Calculated properties

Within DFT-PBEsol, HfTiSiGe (Pm, monoclinic) is found to have a lattice parameter a of 5.152 Å, a b lattice parameter of 3.741 Å, a unit-cell edge length c of 6.735 Å and a lattice angle β of the conventional cell of 90.24 deg. Within PET-OMAD-S (machine-learned potential), the (10-10) surface of MgYGa (P-62m) (6.2 Å film) is found to have a surface energy of 1.26 J/m². A (110) slab of LiMgAs (F4̄3m, cubic) (film 11.0 angstroms in thickness) was studied in WC, where its EA equals 3.21 eV. A sheet of 1T-HfS2 (P-3m1) (2 layers) was studied in optB86b-vdW, where its ionization potential equals 6.45 eV. ordered SnSe₁.₂₅S₀.₇₅ (Cm, monoclinic) was studied in r²SCAN+D3(BJ)-ATM, where its cell volume per atom equals 25.4 Å3/atom. Within MACE-MPA-0 (machine-learned potential), ScInGa₂O₆ (Cm, monoclinic) is found to have a heat of formation of -2.37 eV atom⁻¹. Within rSCAN, a neutral As vacancy in CuAu-ordered Ga2PAs (P-4m2) (32-atom cell) (remark: doubtful: the moment doesn't fit the electron count, so bands are partly filled on this k-mesh) is found to have a cell spin magnetic moment of 0.852 μB and a highest spin moment of any atom of 0.044 μB. Within DFT (r2SCAN), a (010)-oriented slab of Ga₂AlP₃ (parent-cubic {110} orientation, thickness of about 12 Å, with replacement of the outermost phosphorus by antimony) is found to have a theoretical smallest direct gap of 0.950 eV. A (100) slab of SrAgSF (P4/nmm, tetragonal) (film 8.1 angstroms in thickness) was studied in DFT (r2SCAN), where its EA equals 2.68 eV. Ga₃Al₃P₂As₄ (Cm, monoclinic) was studied in PET-MAD-S 1.6 (machine-learned potential), where its modulus of rigidity (Hill average) equals 42.59 GPa, its E_VRH equals 106.3 GPa, its Poisson's ratio (Voigt–Reuss–Hill average) equals 0.247 and its empirical Vickers hardness estimate equals 6.432 GPa. A (001) slab of Zn₂Al₃ (Immm, orthorhombic) (film 7.1 angstroms in thickness) was studied in DFT-PBEsol, where its surface energy equals 1.06 J/m². Within MS2, V_Te[0] in rock-salt PbTe (32 atoms/cell) is found to have a theoretical E_LUMO − E_HOMO of 0.080 eV. A (010) slab of WMoGeSi₃ (Amm2, orthorhombic) (film 4.6 angstroms in thickness) was studied in DFT (r2SCAN), where its density of states within about 0.2 eV of the Fermi energy equals 0.559 states/eV per atom. Within DFT-PBEsol, a (0001)-oriented slab of SiO₂ (around 7 Å in thickness) is found to have a lattice parameter a of 4.947 Å, a b lattice parameter of 8.569 Å, a mean nearest-neighbour (NN) spacing of 1.589 Å and a geometric thickness (center to center of the outermost atoms) of 6.420 Å. Within PET-OMat-S (machine-learned potential), In₂GaN₃ (Cm, monoclinic) is found to have a cell volume per atom of 14.5 Å3/atom. Within PET-OMAD-S (machine-learned potential), Hg2Zn3S4Se (Imm2) is found to have a modulus of rigidity (Hill average) of 23.76 GPa, an E_VRH of 63.68 GPa, a Poisson's ratio (Voigt–Reuss–Hill average) of 0.340, a longitudinal acoustic velocity (polycrystalline average) of 4.025 km/s, a S-wave velocity of the polycrystalline material of 1.981 km/s and a Debye temperature from elastic constants of 236.1 K. Within HSE06@PBE, a (100) slab of BaTeS₂ (P4̄2₁m, tetragonal) (film 7.2 angstroms in thickness) is found to have a theoretical smallest direct gap of 2.394 eV. Within HSE06@PBE, a (112̄0) slab of AlBP₂ (P3m1, trigonal) (film 10.5 angstroms in thickness) is found to have a theoretical bandgap of 1.44 eV. Within PBE+D3, Ca4SnPbO8 (P2/m) is found to have an electron effective mass m* of 0.41 m0. Within DFT-PBEsol, Liᵢ[0] in Ga₂S₂Te (I4₁md, tetragonal) (30 atoms per supercell, pure elements as reference) is found to have a defect formation enthalpy ΔH_f of -0.32 eV. KScBr₄ (Cmmm, orthorhombic) was studied in DFT-PBEsol, where its cell volume per atom equals 34.0 Å3/atom. Within DFT (LDA), rock-salt SnTe (Fm-3m) (remark: doubtful: the k-points may have missed a band edge, or a crossing of bands) is found to have a theoretical E_LUMO − E_HOMO of 0.040 eV. Co₂HfSi₂ (I4/mmm, tetragonal) was studied in DFT-PBEsol, where its density of states within about 0.2 eV of the Fermi energy equals 0.507 states/eV per atom. Within RPBE, Hᵢ[0] in Cu₂Al₃ (P3̄m1, trigonal) (30 atoms/cell) is found to have a density of states within about 0.4 eV of the Fermi energy of 0.272 states/eV per atom.